Simulation summary

Crystal  Space group  Theory  Mean F-band absorption energy E<sub>abs</sub> from time-dependent DFT [eV]  TDDFT transition energy of the lowest F-center sub-band [eV]  Splitting of the F-center band components at the TD-DFT level [eV]
ordered KBr<sub>0.5</sub>Cl<sub>0.5</sub>  R-3m, rhombohedral  TDDFT on the F centre (PBE0, in an embedded cluster)  2.43  2.299  0.20
PbFCl-type SrClF  -  TDDFT on the F centre (PBE0, in an embedded cluster)  3.00  2.799  0.62
NaBr  P63/mmc  TDDFT on the F centre (PBE0, in an embedded cluster)  2.39  2.30  0.27
Mg5TeS4  I4/mmm  TDDFT on the F centre (PBE0, in an embedded cluster)  3.06  2.97  0.12
Na<sub>4</sub>MgF<sub>6</sub>  R-3c, rhombohedral  TDDFT on the F centre (PBE0, in an embedded cluster)  4.19  3.94  0.64
Rb6OBr4  R-3c  TDDFT on the F centre (PBE0, in an embedded cluster)  2.01  1.812  0.45
Na4OBr2  I4/mmm  TDDFT on the F centre (PBE0, in an embedded cluster)  2.63  2.57  0.18
Cs<sub>2</sub>CaF<sub>4</sub>  I4/mmm, tetragonal  TDDFT on the F centre (PBE0, in an embedded cluster)  2.75  2.569  0.55
Cs<sub>3</sub>Mg<sub>2</sub>Cl<sub>7</sub>  I4/mmm, tetragonal  TDDFT on the F centre (PBE0, in an embedded cluster)  2.63  2.37  0.39
zincblende NaCl  -  TDDFT on the F centre (PBE0, in an embedded cluster)  2.69  2.69  0.00
rocksalt SrO  -  TDDFT on the F centre (PBE0, in an embedded cluster)  3.21  3.21  0.00
sodalite-type Sr<sub>4</sub>Al<sub>6</sub>O<sub>12</sub>Se  -  TDDFT on the F centre (PBE0, in an embedded cluster)  2.35  2.347  0.00